Calculated properties

formula; space group; system; functional; calculated band gap [eV]
KNa2POS3; Cm; at 1 GPa; DD-PBE0; 5.5
Ta₂Rh₂In; I4/mmm; -; optB88-vdW; 0.0
Ra₂AsI; R3̄m; -3% uniaxial strain along [11-20], other dimensions held; HSE06; 1.8
ScAl₃O₆; P6̄m2; -; HSE12; 4.9